Computed values

- SrNiGe (P2₁3): r²SCAN electrons per atom (filled shells, Ni 3d) 9.0, band centre from the Fermi level (filled shells, Ni 3d) -1.84 eV, electrons per atom (filled shells, Ge 4s) 1.6, band centre from the Fermi level (filled shells, Ge 4s) -8.69 eV, electrons per atom (filled shells, Ge 4p) 3.6, band centre from the Fermi level (filled shells, Ge 4p) -2.58 eV
- Ba3S4Br2 (C2/c): r2SCAN+rVV10 electrons per atom (filled shells, Ba 5p) 6.0, band centre from the valence band top (filled shells, Ba 5p) -12.32 eV, electrons per atom (filled shells, S 3p) 4.8, band centre from the valence band top (filled shells, S 3p) -2.36 eV, electrons per atom (filled shells, Br 4p) 5.8, band centre from the valence band top (filled shells, Br 4p) -2.66 eV
- MnTiO3 (R3c): r2SCAN+U electrons per atom (filled shells, Mn 3d) 5.2, band centre from the valence band top (filled shells, Mn 3d) -2.24 eV, electrons per atom (filled shells, Ti 3d) 1.9, band centre from the valence band top (filled shells, Ti 3d) -4.27 eV, electrons per atom (filled shells, O 2p) 5.0, band centre from the valence band top (filled shells, O 2p) -3.62 eV
- Zr₂Rh₅Pt (Pbam): r²SCAN electrons per atom (filled shells, Zr 4d) 2.9, band centre from the Fermi level (filled shells, Zr 4d) -2.98 eV, electrons per atom (filled shells, Rh 4d) 8.2, band centre from the Fermi level (filled shells, Rh 4d) -2.62 eV, electrons per atom (filled shells, Pt 5d) 8.8, band centre from the Fermi level (filled shells, Pt 5d) -3.76 eV
- CaLa2Rh9 (R-3m): r²SCAN electrons per atom (filled shells, La 5d) 2.2, band centre from the Fermi level (filled shells, La 5d) -2.40 eV, electrons per atom (filled shells, La 4f) 0.2, band centre from the Fermi level (filled shells, La 4f) -1.66 eV, electrons per atom (filled shells, Rh 4d) 8.3, band centre from the Fermi level (filled shells, Rh 4d) -2.43 eV
- BaRhZn₂Ga (P4/mmm): r²SCAN electrons per atom (filled shells, Ga 4s) 1.5, band centre from the Fermi level (filled shells, Ga 4s) -6.31 eV, electrons per atom (filled shells, Ga 4p) 2.7, band centre from the Fermi level (filled shells, Ga 4p) -2.45 eV
- PdPt14Cu (Amm2): r²SCAN electrons per atom (filled shells, Pd 4d) 9.3, band centre from the Fermi level (filled shells, Pd 4d) -2.85 eV, electrons per atom (filled shells, Pt 5d) 8.9, band centre from the Fermi level (filled shells, Pt 5d) -3.38 eV, electrons per atom (filled shells, Cu 3d) 9.8, band centre from the Fermi level (filled shells, Cu 3d) -2.00 eV
- C₄₀H₃₂N₂O₄ (P1̄): r2SCAN+rVV10 electrons per atom (filled shells, N 2p) 3.7, band centre from the valence band top (filled shells, N 2p) -5.26 eV
- Ba₃CrZr₂O₉ (C2/m): r2SCAN+U electrons per atom (filled shells, Ba 5p) 5.9, band centre from the valence band top (filled shells, Ba 5p) -10.68 eV, electrons per atom (filled shells, Cr 3d) 3.9, band centre from the valence band top (filled shells, Cr 3d) -2.85 eV, electrons per atom (filled shells, Zr 4d) 1.9, band centre from the valence band top (filled shells, Zr 4d) -3.17 eV
- CsLi₃(NO₃)₄ (R32): r²SCAN electrons per atom (filled shells, Cs 5p) 6.0, band centre from the valence band top (filled shells, Cs 5p) -6.21 eV, electrons per atom (filled shells, N 2p) 1.8, band centre from the valence band top (filled shells, N 2p) -8.23 eV, electrons per atom (filled shells, O 2p) 4.5, band centre from the valence band top (filled shells, O 2p) -3.46 eV
- AuInF₆ (P4₁2₁2): r²SCAN electrons per atom (filled shells, Au 5d) 8.6, band centre from the valence band top (filled shells, Au 5d) -2.52 eV, electrons per atom (filled shells, In 5s) 0.4, band centre from the valence band top (filled shells, In 5s) -5.09 eV, electrons per atom (filled shells, In 5p) 0.5, band centre from the valence band top (filled shells, In 5p) -3.44 eV
- SrGeSe₂ (C2/c): r2SCAN+rVV10 electrons per atom (filled shells, Ge 4s) 1.9, band centre from the valence band top (filled shells, Ge 4s) -6.55 eV, electrons per atom (filled shells, Ge 4p) 2.0, electrons per atom (filled shells, Se 4p) 4.9, band centre from the valence band top (filled shells, Se 4p) -2.29 eV
- Ba₃Al₂(HPO₃)₆ (R3̄): r²SCAN electrons per atom (filled shells, Ba 5p) 5.9, band centre from the valence band top (filled shells, Ba 5p) -9.84 eV, electrons per atom (filled shells, Al 3p) 0.8, band centre from the valence band top (filled shells, Al 3p) -5.29 eV, electrons per atom (filled shells, H 1s) 1.1, band centre from the valence band top (filled shells, H 1s) -3.69 eV
- C₁₄H₂₂Cu₃O₁₆S₂ (P1̄): r2SCAN+rVV10 electrons per atom (filled shells, O 2p) 4.9, band centre from the valence band top (filled shells, O 2p) -4.52 eV, electrons per atom (filled shells, S 3p) 1.4, band centre from the valence band top (filled shells, S 3p) -7.43 eV
- ZnTe (Pmmn): r2SCAN+rVV10 electrons per atom (filled shells, Zn 3d) 10, band centre from the valence band top (filled shells, Zn 3d) -6.99 eV, electrons per atom (filled shells, Te 5s) 1.9, band centre from the valence band top (filled shells, Te 5s) -11.14 eV, electrons per atom (filled shells, Te 5p) 5.0, band centre from the valence band top (filled shells, Te 5p) -2.40 eV
- Sr2LuNbO6 (P21/c): r²SCAN electrons per atom (filled shells, Lu 5d) 1.3, band centre from the valence band top (filled shells, Lu 5d) -2.43 eV, electrons per atom (filled shells, Lu 4f) 14, band centre from the valence band top (filled shells, Lu 4f) -1.28 eV, electrons per atom (filled shells, Nb 4d) 2.5, band centre from the valence band top (filled shells, Nb 4d) -3.40 eV